DFT results

At the rSCAN level, cubic PbCaZrSnO₆ in No. 216 (remark: doubtful: it includes the strain energy of another functional's geometry) shows an E_f of -2.59 eV/atom.
According to GGA-PBE, tetragonal Y₅Mn₄Rh₁₁B₄ in No. 123 has an E_f of -0.52 eV/atom.
At the LDA level, MgCdZn3S5 in R3m shows an E_f of -0.95 eV/atom.
At the optB88-vdW level, orthorhombic Pb₂TiSnO₆ in No. 25 shows an E_f of -2.10 eV/atom.